| Compound | Symmetry | System | Functional | Result |
|---|---|---|---|---|
| La1 Ni1 Rh1 Si2 | I-4m2, #119 | - | DFT (PBEsol) | density of states within about 0.4 eV of the Fermi level 0.789 states/eV per atom |
| Co4 Mg3 Si4 | I-43m, #217 | Zn-on-Mg substitution (ZnMg), 1 in every 12 substituted | optB88-vdW | density of states within about 0.4 eV of the Fermi level 0.409 states/eV per atom |
| C15 TiCo2 | - | Sn-on-Co substitution (SnCo), 1 in every 16 substituted | r2SCAN meta-GGA | density of states within about 0.4 eV of the Fermi level 1.324 states/eV per atom |
| C1 Hf1 N1 Zr1 | P4mm, #99 | neutral Hf monovacancy (VHf) (next to 4 C and 2 N), periodic cell with 48 atoms | HSE03 | density of states within about 0.4 eV of the Fermi level 0.190 states/eV per atom |
| Mg3 Si2 | P4/mbm, #127 | neutral Kr interstitial (Kr_i), periodic cell with 40 atoms | HSE06 hybrid DFT | density of states within about 0.4 eV of the Fermi level 0.244 states/eV per atom |
| L10 NiPt | - | Ga-on-Pt substitution (GaPt), 1 in every 16 substituted | r2SCAN meta-GGA | density of states within about 0.4 eV of the Fermi level 0.931 states/eV per atom; spin polarisation near the Fermi level -56.19 %; net spin moment of the cell 19.2 μB; largest spin moment on one atom 0.961 μB |
| Al3 Ba1 Pd2 | Cmcm, #63 | - | LAK | density of states within about 0.4 eV of the Fermi level 0.417 states/eV per atom |
| ZnGa3Al12 | P4/mmm | neutral Al vacancy (site 2 of 5), 32-atom cell | HSE06 hybrid DFT | density of states within about 0.4 eV of the Fermi level 0.355 states/eV per atom |
| C5 Hf4 Zr1 | I4/mmm, #139 | - | DFT (PBEsol) | density of states within about 0.4 eV of the Fermi level 0.137 states/eV per atom |
| Au2 In1 Pd1 | I-4m2, #119 | neutral Pd-on-In antisite defect (PdIn), periodic cell with 32 atoms | r2SCAN+SOC | density of states within about 0.4 eV of the Fermi level 0.340 states/eV per atom |
| NbCr4Ga | F-43m | - | BLYP+SOC | density of states within about 0.4 eV of the Fermi level 0.684 states/eV per atom |
| CrB2 (chromium diboride) | P6_3/mmc, #194 | - | HSE12 | density of states within about 0.4 eV of the Fermi level 0.184 states/eV per atom |
| Al4 Ge2 La2 Rh1 | C2/m, #12 | neutral La-on-Al antisite defect (LaAl), periodic cell with 36 atoms | HISS | density of states within about 0.4 eV of the Fermi level 0.308 states/eV per atom |
| CrB-type NbB | Cmcm | - | r2SCAN+SOC | density of states within about 0.4 eV of the Fermi level 0.229 states/eV per atom |
| Ba1 Cu1 Ga3 | I4mm, #107 | neutral H interstitial (H_i), periodic cell with 25 atoms | HSE06 hybrid DFT | density of states within about 0.4 eV of the Fermi level 0.349 states/eV per atom |
| O9 Y1 Zr4 | P1, #1 | neutral O monovacancy (VO) (site 9 of 9), periodic cell with 28 atoms | r2SCAN meta-GGA | density of states within about 0.4 eV of the Fermi level 0.118 states/eV per atom |